1. t-Hf0.5Zr0.5O2:Ba (P42/nmc) with 3.12% Ba on the cation sublattice and 1.56% charge-compensating V_O on the O sublattice, on a (111) polar-phase template at -3% epitaxial strain, in its own energetically favored orientation, one Zr16Hf15BaO63 quasirandom configuration: DFT (r2SCAN) (remark: the same calculation in r2SCAN+rVV10 missed its lab check; the tetragonal cell is distorted, and is tetragonal only on average) relative energy (polar Pca2_1 film = 0) -30.2 meV per formula unit
2. clean (10-10) facet of AlN, ordered monolayer of the amine C6H7N (R-NH2 → RNH2*, R = phenyl), grafting density 2.59 molecules/nm², 2 per simulation cell: rev-vdW-DF2 (remark: protons moved, so the layer isn't quite the equation's product) average number of bonds formed with the substrate 2 per molecule, average adsorbate–substrate bond length d(N–Al) 1.92 Å, average adsorbate–substrate bond length d(C–Al) 2.31 Å
3. a single V adatom on Pt(111): r²SCAN+rVV10 (remark: this method missed its lab check on barriers; functionals disagree on its spin) adatom migration barrier for hopping in the most favourable direction 0.212 eV
4. Al3Sc [Pm-3m], L12 structure, in shear on (001) along [100], other stresses relaxed: DFT (r2SCAN) volume strain εV under 21% applied shear strain 4.4 %
5. Al(CH3CH(CH2)CH3)2* + ZrCl4* → Al(CH3CH(CH2)CH3)2Cl* + ZrCl3* at the Al-terminated D0_23-type ZrAl3(110) surface: RPBE//rev-vdW-DF2 (remark: this method puts whole depositions too far uphill) reaction energy E_rxn, non-interacting separate adsorbates 0.59 eV
6. gaseous Rh(OAc)2, name: bis(acetato)rhodium: binary-encounter-Bethe (BEB) theory on G0W0 levels//ωB97X-D3(BJ) (remark: not checked against measurements) maximum total electron ionization cross section σ_max 22.0 Å², electron energy at the peak of the ionisation cross section 86 eV
7. monoclinic ZrO2, Zr-site Sr (Sr_Zr), charge -1, spin 1/2, about C1 symmetry, nucleus: Sr with 7 O at 2.29 to 2.49 Å, part of the defect, 2.38 Å from the atom with the most spin: hybrid DFT (HSE06) (remark: this charge is never the stable one; the isotropic part lacks core polarization) isotropic ⁸⁷Sr hyperfine coupling constant -16.7 MHz, dipolar hyperfine coupling constant T of ⁸⁷Sr (A∥ = a_iso + 2T) -5.26 MHz
8. abstraction reaction IrCl(CO)3 + SiCl3 → Ir(CO)3 + SiCl4 in the gas phase: PW6B95-D3(BJ)//ωB97X-D3(BJ) (remark: the same calculation in ωB97M-V missed its lab check on transition metals' reaction enthalpies; strong spin-orbit coupling is left out) H(products) − H(reactants) at 298 K -67.0 kJ mol⁻¹
9. Si0.5Ge0.5(100)-(2×1), with one Cl on each dimer atom, surface Si atom (bonded to Si and 2 Ge, and to In of the adsorbate; 1.9 Å below the adsorbate-free surface's top heavy atom) beside reacted InMe3 (split into CH3ClIn (with Cl from the slab, on Si) and C2H6 (with no bond to the surface)), coverage 0.82 per nm²: r²SCAN on r²SCAN+rVV10 geometries (remark: one random arrangement of the alloy; other products may be lower) Bader charge on Si in the ground state 0.12 e, q_Bader(Si) with the core hole (hole charge included) -0.83 e
10. H at an interstitial site in amorphous In-Hf oxide (In:Hf = 5:1 at. ratio), EF − E_CBM = 0, Δμ = 0 with respect to ½H2: DD-PBE0 (remark: a learned potential made the glass; not checked against measurements) sample-to-sample standard deviation of the lowest-energy-site formation energy, charge state +1 0.16 eV, standard deviation across samples of the formation energy at the most stable site in charge state -1 (hydride only for charge -1) 0.13 eV
11. amorphous phase of In-Ga-Zn-O with 2:3:1 cation stoichiometry, In atom (bonded to 5 O; 3.96 Å from the defect) at interstitial H (charge -1; as a hydroxyl; nearest metals In at 2.3 Å, Ga at 2.5 Å, Ga at 2.6 Å, Ga at 2.7 Å and Zn at 3.0 Å): DFT (r2SCAN) (remark: such values missed their lab check, which had only other elements; a learned potential made the glass; metals trap two of the electrons, and in HSE06 such forms are almost never as stable as charge +1; includes a lasting rearrangement of the glass) QCC C_Q for In-115 -244 MHz, asymmetry parameter η of the electric field gradient tensor 0.76
12. single Mn adatom on free-standing pristine monolayer h-BN under 6% biaxial tensile strain, adsorbed state, relaxed: r²SCAN+rVV10 net Bader charge of Mn 0.05 e, m_Hirshfeld(Mn) 5.01 μ_B, M_tot 5 μ_B, nearest-neighbour Mn–N distance 3.42 Å, nearest-neighbour Mn–B distance 3.70 Å
13. Ti_2 cluster adsorbed on Rh(111), most stable of the structures adsorbed flat: DFT-PBEsol d_min(Ti-Ti) in the cluster 3.27 Å, shortest distance to a surface Rh atom 2.21 Å, Bader charge transfer from the cluster to the support (positive when the cluster loses electrons) 2.15 e, net spin magnetisation of the cluster by Hirshfeld partitioning 0.0 μ_B, cluster adhesion energy referenced to the unrelaxed gas-phase cluster in its supported shape (positive means bound) 12.28 eV
14. the second intermediate in the aqueous cleavage of the Si-O bond of SiF3-OSiF3 (a cluster model of SiO2) by H3PO4, 3 further explicit waters, etchant at 1 mol/L, associative path; at this point: adduct: ωB97M-V/SMD//B3LYP-D4 Si-O WBO (bond to leaving group) 0.55, IAO partial charge of the central Si 1.96 e, q_IAO(leaving O) -1.02 e
15. amorphous In-Ga oxide (In:Ga = 1:5), O atom (bonded to 3 Ga; 1.97 Å from the defect) at an O vacancy (charge +2; the missing O was bonded to 3 Ga; nearest metals Ga at 1.8 Å, Ga at 2.0 Å, Ga at 2.3 Å, Ga at 2.5 Å and Ga at 3.2 Å): LAK on r²SCAN geometries (remark: such values missed their lab check; a learned potential made the glass; includes a lasting rearrangement of the glass) oxygen-17 quadrupolar coupling C_Q -3.90 MHz
16. reaction Ru(acac)3(g) + 2 Al(CH3)3(g) → RuAl(s) + Al(acac)(CH3)2(g) + 5/2 CHCCCH(g) + 4 CO(g) + 21/2 H2(g), acac: acetylacetonate: ωB97M-V with measured sublimation enthalpies and rev-vdW-DF2's formation energy of the solid (remark: this method missed its lab check) change in enthalpy on reaction, ΔH, at 298 K 12.60 eV
17. deposition of ZrAl2(s) from ZrCl4(g) and 6 Al(CH3)3(g), releasing 4 Al(CH3)2Cl(g) and 10 CH3(g): RPBE//rev-vdW-DF2 (remark: this method missed its lab check, putting depositions too far uphill) ΔE_rxn (electronic) 15.99 eV, reaction free energy at 200 °C with each gas at 1 bar 10.72 eV, reaction free energy at 300 °C with each gas at 1 bar 9.79 eV, reaction free energy at 400 °C with each gas at 1 bar 8.88 eV
18. the reaction Si2Cl6* → 2 SiCl3* on Si-terminated C54-TiSi2(111) precovered with 3.7 CH3CH(CH3)O per nm², 1.36 nm² cell: optB88-vdW//rev-vdW-DF2 (remark: the same calculation in rev-vdW-DF2 missed its lab check on clean surfaces' barriers; the barrier may be too high, as the path starts above the reactants' lowest state; the surface itself rearranges; the layer rearranges into a higher form than its reference, and a lower one may exist; only an estimate, as no saddle converged; the clean surface's value is doubtful) ΔΔE_TS (covered − clean, each vs. gas phase) 0.79 eV
19. reaction CoCp2* → Co(Cp)* + (Cp)* on Co/Si-terminated CoSi(100) precovered with 20.5 Co per nm², A = 1.56 nm²: harmonic transition-state theory on rev-vdW-DF2 (remark: this method missed its lab check on clean surfaces' barriers; it may split as it lands; the path may rise further; only an estimate, as no saddle converged; may be too fast, as any rise to the separated fragments isn't counted) log10 of the forward rate constant in s⁻¹ at 200 °C 4.8, log10 of the forward rate constant in s⁻¹ at 300 °C 6.2, log10 of the forward rate constant in s⁻¹ at 400 °C 7.1
20. Cu diffusion along the coincidence interface of Ru(0001) with bcc Ta(110), matched at 6:5 surface cells, rotated by 19.5°, Ta strained by 0.2% and -1.8%: DFT-PBEsol (remark: the same calculation in r2SCAN missed its lab check; an idealized interface; metastable, as the host can rebuild around the defect) Em(Cu_Ru–V_Ru) along [2-1-10] 1.85 eV, Em(Cu_Ru–V_Ru) along [01-10] 1.85 eV, diffusion barrier of the Cu interstitial or interstitialcy along [2-1-10] 0.96 eV
21. clean β-Si3N4(0001) surface, O atom (bonded to C, and to Si of the surface; one of 2 alike) of intact adsorbed Mo(CO)6, coverage = 0.67/nm2: r²SCAN+rVV10 (remark: the surface is metastable, as it has a lower form; at best metastable, as a reacted form is lower) O–C bond length 1.32 Å, d(O–Si_surf) 1.71 Å, height z (z = 0 at the top heavy atom of the adsorbate-free surface) 0.9 Å
22. an extra Y atom in fluorosilicate glass (SiOF) with 7% F, charge +3, Fermi level at mid-gap, mean over cells' lowest sites: DD-PBE0 on r²SCAN geometries (remark: not checked against measurements; the glass is a bond-switching model) incorporation energy relative to an isolated Y atom -4.89 eV
23. Al1 Ni1 [#221], tungsten atoms randomly occupying aluminum lattice sites, 6.1 defects per 100 lattice sites, i.e. 12% of the Al sublattice: DFT-PBEsol Fermi-level DOS per atom 0.48 states/(eV atom)
24. CH2CHNH2 adsorbate on Ni2Al3(10-11), Al-terminated: r²SCAN+rVV10//rev-vdW-DF2 (remark: the same calculation in rev-vdW-DF2 missed its lab check) adsorbate binding energy (negative = attractive) -2.48 eV, reaction energy to form it from the gases CH4, NH3 and H2 0.65 eV
25. wurtzite GaN [P63mc], As on N's site next to Mn on Ga's site, charge -1, spin 5/2, about C3v symmetry: PBEsol on HSE06 geometries total arsenic spin population 0.08 electrons, total gallium spin population 0.25 electrons, total manganese spin population 4.17 electrons, total nitrogen spin population 0.50 electrons
26. abstraction reaction WOF4 + GeH3 → WOF3 + GeH3F in the gas phase: ωB97M-V//ωB97X-D3(BJ) (remark: this method missed its lab check on transition metals' reaction enthalpies; strong spin-orbit coupling is left out) H(products) − H(reactants) at 298 K 1.4 kJ mol⁻¹, ΔG_rxn (100 °C, 1 bar) -10.3 kJ mol⁻¹, ΔG_rxn (200 °C, 1 bar) -12.9 kJ mol⁻¹, ΔG_rxn (300 °C, 1 bar) -15.5 kJ mol⁻¹, ΔG_rxn (400 °C, 1 bar) -17.9 kJ mol⁻¹
27. (CH3)2NNH2 on Ru(0001) with 9.8 preadsorbed NH per nm², A = 1.02 nm²: optB88-vdW//rev-vdW-DF2 (remark: the same calculation in rev-vdW-DF2 missed its lab check on clean surfaces; it binds differently on the clean surface) adsorption energy penalty vs. the clean surface (positive = weaker binding) 1.06 eV
28. Mo3 Si1 [#223], phosphorus trapped by the molybdenum vacancy, P adjacent to 6 Mo and 3 Si, including the cost of creating the Mo vacancy, relative to gas-phase P2 and pure molybdenum: RPBE on rescaled r²SCAN geometries (remark: not checked against measurements) solution energy without ZPE correction 0.55 eV, solution energy including r2SCAN zero-point energy 0.58 eV
29. BN [F-43m], C on N's site next to a vacancy of N, charge -1, spin 1/2, about Cs symmetry, nucleus: N with 4 B at 1.53 to 1.58 Å, 4.01 Å from the atom with the most spin, mean of 2 alike: r²SCAN on HSE06 geometries CQ(¹⁴N) 0.35 MHz, spin-up minus spin-down electron count in the atom's Voronoi cell 0.019 electrons
30. the gas-phase silylation YCl3 + SiHCl3 → Y(SiCl3)Cl2 + HCl: ωB97M-V//ωB97X-D3(BJ) (remark: not checked against measurements; a species has a lower isomer; an atom bridges the metal and another atom in the product) H(products) − H(reactants) at 298 K 148.0 kJ mol⁻¹, ΔG_rxn (100 °C, 1 bar) 151.1 kJ mol⁻¹, ΔG_rxn (200 °C, 1 bar) 152.6 kJ mol⁻¹, ΔG_rxn (300 °C, 1 bar) 154.1 kJ mol⁻¹, ΔG_rxn (400 °C, 1 bar) 155.5 kJ mol⁻¹
31. B2 Hf1 [#191], Ca impurity, rich limits from the elemental reference phases or the onset of spontaneous vacancy formation, neglecting secondary compound phases: PBEsol on r²SCAN geometries (remark: the same calculation in r2SCAN missed its lab check; may not be converged with the cell's size; this route is in doubt) equilibrium Ea for Hf-vacancy-assisted diffusion from the ground-state site, Hf-rich 11.80 eV, Q (V_Hf mechanism, equilibrium, B-rich, from the most stable site) 8.56 eV
32. WC [P-6m2], free-standing 1.28 nm thick (0001) film, 9 atomic layers, both faces W-terminated, with 6.8 F atoms/nm² adsorbed in an ordered layer on the top face: PBEsol on rescaled r²SCAN geometries N(EF) per atom of the conductor 0.196 states/(eV atom)